Relaxed structures from a DFT study of Cl on Te's site next to a vacancy of Cd in CdTe (F-43m)

They can include metastable forms, forms that only their symmetry keeps from distorting, and reference structures, such as a clean host or a free molecule. Many lattices were held, and may come from another functional. Learned potentials proposed many of the starting structures, and made any amorphous part.

A supercell with the defect (107 Cd, 1 Cl and 107 Te atoms, charge -1), relaxed in r2SCAN:
215
Lattice="0 0 19.6721 0 19.6724 0 -19.6724 0 0" pbc="T T T"
Cd -13.105 0.01 0.007
Cd -16.445 3.24 0.03
Cd -9.819 3.282 0.01
Cd -13.121 6.544 0.012
Cd -6.56 6.539 0.01
Cd -0.029 6.534 0.027
Cd -16.394 9.825 0.007
Cd -9.823 9.842 0.012
Cd -3.289 9.826 0.007
Cd -13.104 13.115 0.007
Cd 0.001 13.087 -0.001
Cd -6.519 13.167 0.03
Cd -16.365 16.392 -0.002
Cd -9.813 16.422 0.027
Cd -6.493 0.137 0.136
Cd -3.415 3.214 0.135
Cl -1.349 17.746 1.351
Te -11.468 1.64 1.647
Te -14.775 4.898 1.638
Te -1.649 4.891 1.649
Te -18.04 8.192 1.64
Te -11.469 8.19 1.642
Te -4.919 8.189 1.647
Te -14.752 11.473 1.64
Te -8.177 11.496 1.638
Te -1.643 11.471 1.643
Te -18.024 14.746 1.614
Te -11.471 14.761 1.64
Te -14.75 18.037 1.643
Te -8.171 18.042 1.649
Te -18.105 1.623 1.683
Te -8.174 4.895 1.659
Te -4.902 14.827 1.683
Te -4.746 1.467 1.827
Cd -6.462 3.184 3.198
Cd -9.798 0.01 3.288
Cd -13.117 3.273 3.281
Cd -16.41 6.543 3.282
Cd -9.818 6.539 3.278
Cd -3.288 6.518 3.288
Cd -13.109 9.831 3.282
Cd -6.552 9.838 3.281
Cd -0.007 9.825 3.288
Cd -16.391 13.112 3.283
Cd -9.821 13.131 3.282
Cd -3.273 13.133 3.272
Cd -19.64 16.364 3.27
Cd -13.105 16.401 3.288
Cd -16.412 19.667 3.273
Cd -0.132 3.218 3.415
Cd -6.496 16.527 3.415
Te -1.822 1.473 4.748
Te -4.75 18.216 4.746
Te -14.769 1.637 4.915
Te -8.166 1.642 4.921
Te -18.051 4.906 4.91
Te -11.476 4.915 4.921
Te -4.92 4.887 4.921
Te -14.764 8.196 4.915
Te -8.193 8.197 4.92
Te -1.647 8.189 4.919
Te -18.048 11.489 4.918
Te -11.474 11.485 4.915
Te -4.915 11.491 4.915
Te -14.768 14.769 4.918
Te -8.184 14.773 4.91
Te -1.684 14.827 4.901
Te -11.468 18.041 4.919
Te -18.105 18.078 4.902
Cd -0.134 0.138 6.495
Cd -3.197 3.186 6.464
Cd -9.812 3.261 6.539
Cd -6.54 6.534 6.539
Cd -0.032 13.167 6.518
Cd -16.446 16.424 6.518
Cd -3.417 16.528 6.493
Cd -6.463 19.591 6.462
Cd -13.117 0.003 6.551
Cd -16.416 3.28 6.558
Cd -0.01 6.541 6.56
Cd -13.118 6.555 6.554
Cd -16.406 9.841 6.552
Cd -9.834 9.839 6.554
Cd -3.282 9.839 6.551
Cd -13.12 13.127 6.552
Cd -6.558 13.137 6.557
Cd -9.82 16.404 6.56
Te -18.052 1.632 8.184
Te -11.476 1.642 8.194
Te -4.921 1.642 8.165
Te -14.759 4.917 8.195
Te -8.197 4.918 8.197
Te -1.658 4.897 8.175
Te -18.039 8.197 8.194
Te -11.477 8.199 8.196
Te -4.921 8.198 8.194
Te -14.758 11.479 8.192
Te -8.195 11.481 8.195
Te -1.638 11.496 8.177
Te -18.048 14.769 8.185
Te -11.475 14.761 8.194
Te -4.91 14.774 8.183
Te -14.775 18.032 8.177
Te -1.65 18.044 8.169
Te -8.174 18.052 8.174
Cd -16.41 0.005 9.82
Cd -9.818 -0.001 9.818
Cd -3.289 0.01 9.797
Cd -13.118 3.276 9.834
Cd -6.54 3.261 9.811
Cd -0.01 3.283 9.819
Cd -3.278 6.54 9.818
Cd -16.402 6.556 9.834
Cd -9.833 6.554 9.832
Cd -13.118 9.839 9.833
Cd -6.555 9.84 9.834
Cd -0.012 9.844 9.823
Cd -16.406 13.127 9.819
Cd -9.834 13.122 9.834
Cd -3.284 13.132 9.82
Cd -13.122 16.405 9.823
Cd -6.561 16.404 9.819
Cd -0.03 16.423 9.811
Te -14.764 1.636 11.474
Te -8.194 1.642 11.476
Te -1.647 1.641 11.468
Te -18.039 4.915 11.476
Te -11.477 4.917 11.478
Te -4.921 4.915 11.476
Te -14.756 8.196 11.475
Te -8.196 8.199 11.478
Te -1.642 8.191 11.47
Te -18.035 11.477 11.468
Te -11.475 11.477 11.475
Te -4.915 11.485 11.474
Te -14.755 14.756 11.468
Te -8.193 14.761 11.476
Te -1.641 14.761 11.47
Te -18.04 18.034 11.47
Te -11.469 18.035 11.469
Te -4.92 18.041 11.468
Cd -13.109 0.005 13.109
Cd -6.552 0.003 13.116
Cd -0.007 0.01 13.103
Cd -16.406 3.274 13.119
Cd -9.834 3.276 13.117
Cd -3.282 3.273 13.116
Cd -0.012 6.545 13.121
Cd -13.118 6.555 13.117
Cd -6.554 6.555 13.118
Cd -16.4 9.834 13.112
Cd -9.834 9.839 13.118
Cd -3.284 9.831 13.109
Cd -13.113 13.121 13.112
Cd -6.553 13.127 13.12
Cd -0.008 13.116 13.103
Cd -16.395 16.401 13.103
Cd -9.823 16.405 13.121
Cd -3.289 16.401 13.103
Te -18.027 14.748 14.743
Te -1.644 18.037 14.749
Te -18.048 1.639 14.767
Te -11.474 1.636 14.764
Te -4.915 1.637 14.769
Te -14.758 4.913 14.758
Te -8.194 4.915 14.76
Te -1.638 4.898 14.774
Te -18.035 8.189 14.755
Te -11.474 8.195 14.757
Te -4.915 8.195 14.764
Te -14.751 11.472 14.751
Te -8.191 11.479 14.759
Te -1.64 11.474 14.752
Te -11.467 14.756 14.755
Te -4.918 14.769 14.768
Te -14.752 18.033 14.752
Te -8.178 18.032 14.774
Cd -16.391 0.005 16.39
Cd -9.82 0.004 16.41
Cd -0.031 3.24 16.444
Cd -13.12 3.274 16.405
Cd -6.558 3.279 16.416
Cd -16.406 6.541 16.405
Cd -3.283 6.541 16.41
Cd -9.833 6.555 16.401
Cd -13.113 9.834 16.4
Cd -6.553 9.841 16.406
Cd -0.008 9.825 16.394
Cd -16.391 13.112 16.389
Cd -9.82 13.127 16.405
Cd -3.283 13.113 16.391
Cd -13.104 16.401 16.393
Cd -6.519 16.424 16.444
Cd 0.001 16.393 16.364
Cd -3.273 19.667 16.411
Te -14.768 1.639 18.047
Te -18.047 4.907 18.047
Te -11.475 4.914 18.04
Te -14.755 8.189 18.035
Te -8.192 8.196 18.04
Te -1.64 8.192 18.04
Te -18.026 11.465 18.026
Te -11.467 11.476 18.035
Te -4.918 11.489 18.048
Te -14.743 14.747 18.026
Te -1.614 14.746 18.024
Te -8.185 14.769 18.047
Te -18.024 18.007 18.024
Te -11.471 18.034 18.04
Te -8.182 1.63 18.053
Te -1.683 1.623 18.105
Te -4.908 4.903 18.053
Te -4.902 18.078 18.104
Cd -3.272 16.362 19.639
Cd -19.64 19.664 19.64

A supercell with the defect (151 Cd, 1 Cl and 151 Te atoms, charge -1), relaxed in r2SCAN:
303
Lattice="-16.3937 -6.5575 16.3934 3.2787 -22.9511 6.5574 16.3937 16.3937 6.5574" pbc="T T T"
Cd -0.002 -0.003 0.004
Te 1.64 1.628 1.649
Cd 0.005 -3.283 3.3
Cd 3.256 -0.029 3.316
Cd 6.553 3.269 3.283
Te 1.638 -14.755 4.919
Te 1.665 -8.205 4.909
Te 4.927 -4.943 4.909
Te 4.911 1.633 4.925
Te 8.196 4.915 4.92
Te -1.631 -4.88 4.98
Te 1.602 -1.649 4.981
Cd 0.004 -6.588 6.526
Cd 3.309 -3.285 6.527
Cd 3.278 -16.395 6.559
Cd -0.003 -13.117 6.559
Cd 6.559 -13.119 6.56
Cd 3.279 -9.86 6.557
Cd 6.581 -6.558 6.556
Cd 9.838 -3.276 6.558
Cd 6.52 -0.029 6.58
Cd 3.257 3.259 6.579
Cd 9.833 3.273 6.563
Cd 6.557 6.555 6.561
Cd 13.118 6.562 6.56
Cd 9.843 9.841 6.562
Cd 13.118 13.118 6.562
Cd -3.218 -3.141 6.691
Cd -0.137 -0.062 6.69
Cl 1.929 -5.206 7.908
Te 1.642 -18.034 8.198
Te -1.64 -14.756 8.197
Te 4.917 -14.754 8.198
Te 1.636 -11.48 8.2
Te 8.197 -11.476 8.197
Te 4.927 -8.205 8.172
Te -1.63 -8.134 8.233
Te -4.9 -4.913 8.202
Te 8.202 -4.915 8.2
Te 4.855 -1.648 8.234
Te 11.478 -1.638 8.198
Te 1.634 1.621 8.201
Te 8.187 1.628 8.195
Te 4.917 4.918 8.194
Te 11.477 4.918 8.198
Te 8.2 8.198 8.197
Te 14.754 8.205 8.204
Te 11.487 11.475 8.207
Te 14.758 14.751 8.203
Te -1.469 -1.81 8.381
Cd 3.275 -19.682 9.849
Cd -0.002 -16.396 9.838
Cd 6.556 -16.398 9.838
Cd -3.276 -13.111 9.839
Cd 3.276 -13.117 9.839
Cd 9.838 -13.118 9.838
Cd -6.549 -9.825 9.84
Cd 0.004 -9.814 9.832
Cd 6.558 -9.837 9.838
Cd 13.116 -9.837 9.836
Cd 3.309 -6.586 9.83
Cd 9.838 -6.556 9.838
Cd -6.527 -3.272 9.843
Cd 6.536 -3.282 9.832
Cd 13.115 -3.278 9.837
Cd -3.187 -0.091 9.754
Cd 9.831 -0.003 9.839
Cd 16.393 0 9.836
Cd -0.007 3.249 9.843
Cd 6.546 3.27 9.84
Cd 13.117 3.282 9.841
Cd 3.276 6.553 9.84
Cd 9.843 6.563 9.844
Cd 16.392 6.558 9.836
Cd -0.001 -22.95 9.853
Cd 13.143 9.859 9.873
Cd -3.221 -6.427 9.972
Cd 3.149 -0.058 9.973
Te -1.472 -4.736 11.305
Te 1.458 -1.805 11.308
Te -1.629 -24.599 11.487
Te 1.648 -21.322 11.487
Te -1.638 -18.032 11.476
Te 4.92 -18.033 11.476
Te -4.918 -14.754 11.474
Te 1.638 -14.755 11.476
Te 8.196 -14.753 11.476
Te -1.635 -11.468 11.471
Te 4.91 -11.468 11.474
Te 11.476 -11.474 11.477
Te -4.909 -8.186 11.468
Te 8.19 -8.189 11.475
Te 14.755 -8.197 11.476
Te 1.602 -8.133 11.465
Te -8.198 -4.916 11.475
Te 4.856 -4.88 11.466
Te 11.478 -4.918 11.477
Te -4.896 -1.637 11.478
Te 8.19 -1.643 11.471
Te 14.755 -1.64 11.475
Te -1.642 1.618 11.478
Te 4.907 1.63 11.468
Te 11.476 1.639 11.475
Te 1.637 4.919 11.475
Te 8.197 4.917 11.473
Te 14.755 4.925 11.483
Te 4.918 8.198 11.474
Te 11.482 8.203 11.482
Te 8.197 11.474 11.476
Cd -3.187 -3.361 13.023
Cd 0.083 -0.09 13.024
Cd -3.266 -22.949 13.12
Cd -0.002 -19.685 13.121
Cd -3.279 -16.395 13.115
Cd 3.276 -16.399 13.118
Cd -6.557 -13.111 13.114
Cd -0.003 -13.111 13.112
Cd 6.552 -13.112 13.113
Cd -9.834 -9.835 13.115
Cd -3.28 -9.82 13.115
Cd 3.254 -9.799 13.086
Cd 9.834 -9.83 13.114
Cd -6.546 -6.552 13.117
Cd 13.116 -6.558 13.119
Cd 6.52 -6.533 13.086
Cd -0.138 -6.425 13.053
Cd -9.831 -3.28 13.113
Cd 9.832 -3.275 13.112
Cd 16.394 -3.28 13.118
Cd 3.147 -3.141 13.055
Cd -6.538 -0.015 13.1
Cd 6.541 0.002 13.116
Cd 13.113 0 13.116
Cd 3.273 3.267 13.117
Cd 9.839 3.284 13.12
Cd 6.558 6.558 13.118
Cd 13.143 6.595 13.139
Cd 9.855 9.857 13.137
Te 1.641 -11.465 14.742
Te -1.632 -8.185 14.744
Te 4.911 -8.19 14.747
Te -4.902 -4.905 14.738
Te 1.634 -4.912 14.734
Te 8.186 -4.919 14.742
Te -1.642 -1.637 14.731
Te 4.907 -1.646 14.745
Te 1.626 1.624 14.739
Te -4.919 -24.591 14.756
Te -1.623 -21.328 14.768
Te -4.916 -18.035 14.757
Te 1.64 -18.032 14.756
Te -8.196 -14.754 14.754
Te -1.639 -14.752 14.754
Te 4.918 -14.752 14.753
Te -11.477 -11.474 14.754
Te -4.918 -11.475 14.754
Te 8.195 -11.474 14.75
Te -8.2 -8.195 14.755
Te 11.477 -8.198 14.756
Te -11.478 -4.918 14.755
Te 14.755 -4.919 14.754
Te -8.199 -1.637 14.755
Te 11.476 -1.641 14.754
Te -4.921 1.642 14.757
Te 8.198 1.64 14.753
Te -1.642 4.92 14.754
Te 4.916 4.919 14.753
Te 11.488 4.928 14.752
Te 8.198 8.199 14.752
Cd -6.553 -22.952 16.392
Cd -9.837 -19.673 16.391
Cd -3.266 -19.685 16.391
Cd -6.555 -16.393 16.39
Cd 0.001 -16.398 16.392
Cd -9.835 -13.113 16.388
Cd -3.278 -13.112 16.392
Cd 3.273 -13.111 16.387
Cd 9.837 -13.112 16.395
Cd -13.116 -9.834 16.392
Cd -6.556 -9.831 16.391
Cd -0.004 -9.825 16.384
Cd 6.552 -9.829 16.385
Cd 13.124 -9.832 16.406
Cd -9.839 -6.56 16.396
Cd -3.282 -6.551 16.38
Cd 9.833 -6.551 16.389
Cd 3.256 -6.535 16.373
Cd -6.547 -3.284 16.382
Cd -0.008 -3.271 16.363
Cd 6.546 -3.274 16.384
Cd 13.116 -3.28 16.399
Cd -3.264 -0.015 16.373
Cd 3.273 0.002 16.381
Cd 9.833 0 16.393
Cd 0.003 3.267 16.381
Cd 6.554 3.279 16.393
Cd 3.279 6.556 16.393
Cd 6.563 9.838 16.396
Te -8.199 -24.59 18.034
Te -4.92 -21.312 18.036
Te -8.196 -18.034 18.032
Te -1.64 -18.031 18.036
Te -11.471 -14.76 18.025
Te -4.918 -14.753 18.033
Te 1.639 -14.751 18.032
Te -14.758 -11.472 18.028
Te -8.197 -11.476 18.033
Te -1.637 -11.473 18.032
Te 4.917 -11.475 18.029
Te -11.484 -8.197 18.04
Te -4.918 -8.195 18.036
Te 1.641 -8.196 18.033
Te 8.195 -8.197 18.029
Te -8.197 -4.919 18.033
Te -1.639 -4.916 18.034
Te 4.917 -4.92 18.032
Te 11.473 -4.919 18.033
Te -4.918 -1.637 18.035
Te 1.637 -1.64 18.034
Te 8.194 -1.642 18.031
Te -1.642 1.64 18.035
Te 4.917 1.638 18.035
Te 1.637 4.917 18.032
Te 8.198 4.92 18.03
Te 4.917 8.197 18.033
Cd -13.114 -13.116 19.648
Cd -9.835 -22.952 19.671
Cd -13.118 -19.676 19.67
Cd -6.554 -19.676 19.671
Cd 0.015 -19.692 19.657
Cd -9.834 -16.396 19.669
Cd -3.276 -16.396 19.669
Cd 3.28 -16.398 19.671
Cd -6.554 -13.112 19.67
Cd -0.001 -13.115 19.669
Cd 6.557 -13.114 19.671
Cd -9.835 -9.834 19.67
Cd -3.28 -9.835 19.669
Cd 3.277 -9.834 19.668
Cd 9.84 -9.832 19.674
Cd -6.56 -6.56 19.675
Cd -0.003 -6.555 19.666
Cd 6.556 -6.556 19.669
Cd -3.278 -3.28 19.667
Cd 3.276 -3.276 19.666
Cd 9.837 -3.277 19.671
Cd -6.556 -0.004 19.67
Cd 0.001 -0.002 19.667
Cd 6.556 0.001 19.67
Cd -3.277 3.276 19.669
Cd 3.279 3.278 19.67
Cd 0.002 6.556 19.67
Cd 3.281 9.835 19.672
Te -11.476 -24.591 21.313
Te -8.198 -21.312 21.313
Te -11.471 -18.041 21.306
Te -4.919 -18.032 21.313
Te -8.189 -14.759 21.307
Te -1.64 -14.753 21.313
Te 4.918 -14.753 21.312
Te -4.917 -11.475 21.314
Te 1.639 -11.475 21.313
Te 8.195 -11.476 21.311
Te -8.204 -8.198 21.32
Te -1.639 -8.198 21.313
Te 4.918 -8.197 21.312
Te -4.919 -4.918 21.314
Te 1.64 -4.919 21.313
Te 8.195 -4.918 21.312
Te -1.64 -1.638 21.315
Te 4.918 -1.639 21.313
Te -4.919 1.641 21.313
Te 1.638 1.641 21.313
Te -1.641 4.92 21.31
Te 1.637 8.198 21.31
Cd -3.274 -19.677 22.946
Cd 0.002 -16.397 22.948
Cd -3.278 -13.116 22.95
Cd 3.279 -13.116 22.95
Cd 0 -9.836 22.949
Cd -3.279 -6.558 22.949
Cd 3.279 -6.558 22.949
Cd -0.002 -3.28 22.948
Cd 3.276 -0.001 22.945
Cd -0.002 3.279 22.948
Cd -9.84 -26.238 22.955
Cd -6.556 -22.955 22.95
Cd -6.553 -16.396 22.952
Cd 6.559 -9.836 22.95
Te -8.198 -24.593 24.591
Te -4.919 -21.311 24.591
Te -1.64 -18.031 24.592
Te -4.917 -14.753 24.592
Te 1.639 -14.753 24.591
Te -1.639 -11.475 24.591
Te 4.917 -11.475 24.591
Te 1.639 -8.197 24.591
Te -1.64 -4.917 24.592
Te 4.917 -4.919 24.591
Te 1.639 -1.64 24.59
Cd 0 -13.116 26.229
Cd 3.279 -9.837 26.229
Te 1.64 -11.476 27.869

A supercell with the defect (152 Cd, 1 Cl and 151 Te atoms, charge +1), relaxed in r2SCAN:
304
Lattice="-16.3937 -6.5575 16.3934 3.2787 -22.9511 6.5574 16.3937 16.3937 6.5574" pbc="T T T"
Te 1.639 1.632 1.647
Cd -0.001 -3.28 3.244
Cd 3.278 -0.005 3.284
Cd 6.558 3.279 3.278
Te 1.64 -14.753 4.918
Te 1.665 -8.179 4.935
Te -1.622 -4.892 4.936
Te 4.901 -4.944 4.934
Te 1.611 -1.656 4.934
Te 4.914 1.633 4.922
Te 8.196 4.917 4.919
Cd -0.056 -6.614 6.502
Cd 3.337 -3.219 6.497
Cd 3.279 -16.394 6.557
Cd -0.004 -13.124 6.553
Cd 6.561 -13.118 6.558
Cd 3.279 -9.868 6.558
Cd 6.589 -6.557 6.558
Cd -3.311 -3.279 6.559
Cd -0.001 0.032 6.559
Cd 6.551 -0.006 6.557
Cd 3.282 3.287 6.554
Cd 9.835 3.279 6.557
Cd 6.557 6.558 6.557
Cd 13.114 6.557 6.556
Cd 9.836 9.836 6.557
Cd 13.112 13.114 6.553
Te 1.639 -18.033 8.197
Te -1.64 -14.754 8.198
Te 4.919 -14.753 8.196
Te 1.639 -11.485 8.196
Te 8.189 -11.467 8.197
Te -1.622 -8.18 8.224
Te 4.899 -8.177 8.172
Te -4.928 -4.918 8.197
Cl 1.641 -4.922 8.205
Te 8.207 -4.918 8.197
Te -1.62 -1.659 8.173
Te 4.9 -1.657 8.224
Te 11.475 -1.638 8.198
Te 1.639 1.649 8.197
Te 8.189 1.632 8.196
Te 4.918 4.918 8.197
Te 11.475 4.918 8.198
Te 8.198 8.197 8.198
Te 14.758 8.201 8.202
Te 11.483 11.475 8.204
Te 14.751 14.757 8.194
Cd -0.002 -22.948 9.834
Cd 3.28 -19.669 9.833
Cd 0 -16.394 9.836
Cd 6.558 -16.394 9.836
Cd -3.281 -13.118 9.835
Cd 3.283 -13.123 9.84
Cd 9.835 -13.114 9.836
Cd 0.002 -9.868 9.836
Cd -6.562 -9.839 9.834
Cd 6.551 -9.83 9.836
Cd 13.116 -9.837 9.836
Cd -3.311 -6.556 9.836
Cd 9.844 -6.562 9.84
Cd -6.566 -3.274 9.84
Cd 6.589 -3.28 9.837
Cd 13.116 -3.279 9.836
Cd -3.272 -0.006 9.837
Cd 3.277 0.033 9.837
Cd 9.839 0.002 9.834
Cd 16.393 -0.001 9.835
Cd -0.004 3.288 9.84
Cd 6.559 3.283 9.833
Cd 13.115 3.279 9.835
Cd 3.279 6.559 9.837
Cd 9.836 6.558 9.835
Cd 16.394 6.564 9.842
Cd 13.12 9.836 9.841
Cd 3.325 -6.604 9.884
Cd -0.052 -3.226 9.893
Te -1.641 -24.588 11.473
Te 1.637 -21.31 11.473
Te -1.639 -18.033 11.475
Te 4.917 -18.034 11.475
Te -4.918 -14.754 11.475
Te 1.639 -14.754 11.476
Te 8.196 -14.753 11.475
Te -1.642 -11.477 11.478
Te 4.915 -11.47 11.472
Te 11.475 -11.475 11.476
Te -4.92 -8.2 11.478
Te 1.615 -8.178 11.457
Te 8.191 -8.193 11.472
Te 14.754 -8.197 11.476
Te -8.196 -4.919 11.476
Te -1.622 -4.945 11.459
Te 4.899 -4.894 11.457
Te 11.475 -4.917 11.476
Te 1.667 -1.657 11.46
Te -4.912 -1.643 11.472
Te 8.199 -1.636 11.478
Te 14.754 -1.639 11.476
Te -1.635 1.634 11.471
Te 4.921 1.642 11.478
Te 11.476 1.641 11.476
Te 1.64 4.917 11.475
Te 8.198 4.918 11.476
Te 14.758 4.924 11.479
Te 4.919 8.197 11.475
Te 11.481 8.201 11.479
Te 8.198 11.477 11.475
Cd -3.282 -22.949 13.116
Cd -0.003 -19.669 13.117
Cd -3.279 -16.394 13.115
Cd 3.28 -16.393 13.116
Cd -6.558 -13.116 13.114
Cd 0.001 -13.118 13.118
Cd 6.559 -13.115 13.115
Cd -9.837 -9.835 13.113
Cd -3.281 -9.838 13.117
Cd 3.279 -9.83 13.109
Cd 9.835 -9.837 13.116
Cd -6.562 -6.556 13.117
Cd 0.001 -6.558 13.147
Cd 6.551 -6.558 13.109
Cd 13.115 -6.558 13.115
Cd -9.837 -3.278 13.115
Cd -3.273 -3.279 13.109
Cd 3.279 -3.28 13.148
Cd 9.839 -3.28 13.117
Cd 16.393 -3.278 13.113
Cd -6.558 0.001 13.115
Cd 0 -0.005 13.11
Cd 6.56 0.003 13.117
Cd 13.115 -0.001 13.114
Cd 3.277 3.283 13.117
Cd 9.838 3.28 13.114
Cd 6.556 6.558 13.114
Cd 13.121 6.564 13.114
Cd 9.828 9.833 13.111
Te 1.64 -11.468 14.746
Te 4.915 -8.193 14.749
Te -4.911 -4.918 14.747
Te 8.19 -4.919 14.747
Te -1.636 -1.643 14.748
Te 1.639 1.633 14.747
Te -4.917 -24.59 14.753
Te -1.632 -21.32 14.754
Te -4.917 -18.034 14.754
Te 1.639 -18.034 14.753
Te -8.196 -14.755 14.754
Te -1.639 -14.754 14.754
Te 4.918 -14.753 14.753
Te -11.475 -11.477 14.755
Te -4.919 -11.476 14.755
Te 8.196 -11.475 14.753
Te -8.197 -8.198 14.755
Te -1.643 -8.2 14.756
Te 11.475 -8.196 14.753
Te -11.475 -4.919 14.756
Te 1.639 -4.918 14.764
Te 14.754 -4.918 14.754
Te -8.195 -1.64 14.753
Te 4.922 -1.636 14.757
Te 11.475 -1.639 14.754
Te -4.917 1.639 14.752
Te 8.198 1.641 14.754
Te -1.639 4.917 14.753
Te 4.919 4.917 14.754
Te 11.483 4.925 14.754
Te 8.198 8.196 14.755
Cd -6.559 -22.951 16.394
Cd -9.837 -19.674 16.393
Cd -3.278 -19.673 16.394
Cd -6.556 -16.393 16.394
Cd 0 -16.393 16.395
Cd -9.833 -13.114 16.389
Cd -3.278 -13.116 16.394
Cd 3.279 -13.114 16.394
Cd 9.836 -13.116 16.394
Cd -13.111 -9.832 16.384
Cd -6.558 -9.835 16.394
Cd 0.001 -9.84 16.397
Cd 6.559 -9.838 16.394
Cd 13.111 -9.838 16.391
Cd -9.836 -6.556 16.393
Cd -3.282 -6.556 16.396
Cd 3.283 -6.562 16.402
Cd 9.835 -6.558 16.394
Cd -6.557 -3.279 16.392
Cd -0.004 -3.275 16.401
Cd 6.561 -3.28 16.397
Cd 13.115 -3.278 16.394
Cd -3.28 0.001 16.393
Cd 3.278 0.003 16.397
Cd 9.837 -0.001 16.393
Cd -0.001 3.28 16.393
Cd 6.556 3.28 16.394
Cd 3.278 6.558 16.393
Cd 6.556 9.836 16.393
Te -8.196 -24.59 18.033
Te -4.917 -21.313 18.032
Te -8.196 -18.033 18.033
Te -1.639 -18.034 18.032
Te -11.473 -14.757 18.031
Te -4.918 -14.754 18.033
Te 1.64 -14.753 18.031
Te -14.755 -11.475 18.021
Te -8.204 -11.475 18.039
Te -1.64 -11.475 18.032
Te 4.918 -11.475 18.031
Te -11.479 -8.2 18.038
Te -4.919 -8.197 18.033
Te 1.638 -8.198 18.032
Te 8.197 -8.196 18.031
Te -8.196 -4.92 18.033
Te -1.641 -4.919 18.032
Te 4.919 -4.917 18.032
Te 11.475 -4.918 18.031
Te -4.917 -1.64 18.031
Te 1.64 -1.638 18.032
Te 8.197 -1.639 18.033
Te -1.639 1.638 18.031
Te 4.919 1.639 18.033
Te 1.64 4.917 18.032
Te 8.198 4.918 18.033
Te 4.919 8.196 18.033
Cd -13.117 -13.114 19.639
Cd -9.836 -22.952 19.672
Cd -13.116 -19.676 19.668
Cd -6.557 -19.674 19.673
Cd -0.001 -19.672 19.673
Cd -9.833 -16.396 19.669
Cd -3.277 -16.393 19.673
Cd 3.278 -16.393 19.673
Cd -6.554 -13.113 19.669
Cd 0 -13.115 19.673
Cd 6.557 -13.115 19.673
Cd -9.842 -9.836 19.677
Cd -3.277 -9.836 19.673
Cd 3.279 -9.837 19.674
Cd 9.835 -9.836 19.673
Cd -6.557 -6.556 19.672
Cd 0 -6.558 19.673
Cd 6.558 -6.559 19.674
Cd -3.28 -3.278 19.672
Cd 3.278 -3.279 19.672
Cd 9.836 -3.279 19.673
Cd -6.558 0 19.671
Cd -0.002 0 19.672
Cd 6.557 -0.001 19.672
Cd -3.279 3.279 19.671
Cd 3.278 3.279 19.671
Cd -0.001 6.558 19.67
Cd 3.279 9.837 19.671
Te -11.476 -24.591 21.313
Te -8.197 -21.312 21.312
Te -11.473 -18.034 21.309
Te -4.918 -18.033 21.311
Te -8.195 -14.756 21.309
Te -1.64 -14.754 21.311
Te 4.918 -14.755 21.311
Te -4.919 -11.476 21.311
Te 1.639 -11.475 21.311
Te 8.198 -11.476 21.311
Te -8.203 -8.201 21.315
Te -1.64 -8.196 21.311
Te 4.918 -8.196 21.311
Te -4.92 -4.919 21.312
Te 1.639 -4.917 21.312
Te 8.197 -4.918 21.311
Te -1.639 -1.639 21.313
Te 4.918 -1.639 21.312
Te -4.917 1.64 21.313
Te 1.64 1.639 21.312
Te -1.64 4.919 21.312
Te 1.639 8.197 21.312
Cd -13.114 -29.506 22.946
Cd -6.549 -9.832 22.947
Cd -3.277 -6.558 22.95
Cd 3.277 -0.003 22.947
Cd -0.005 3.274 22.941
Cd -9.836 -26.23 22.95
Cd -6.557 -22.951 22.952
Cd -3.278 -19.672 22.951
Cd -6.554 -16.397 22.951
Cd 0 -16.394 22.951
Cd -3.277 -13.115 22.951
Cd 3.279 -13.115 22.951
Cd 0.001 -9.837 22.951
Cd 6.557 -9.836 22.951
Cd 3.279 -6.559 22.95
Cd 0 -3.279 22.951
Te -8.197 -24.592 24.591
Te -4.919 -21.311 24.59
Te -1.639 -18.033 24.59
Te -4.919 -14.755 24.59
Te 1.639 -14.755 24.591
Te -1.64 -11.475 24.591
Te 4.918 -11.476 24.591
Te 1.639 -8.197 24.591
Te -1.639 -4.916 24.591
Te 4.918 -4.918 24.591
Te 1.639 -1.631 24.598
Cd 0 -13.115 26.228
Cd 3.279 -9.836 26.228
Te 1.639 -11.476 27.87
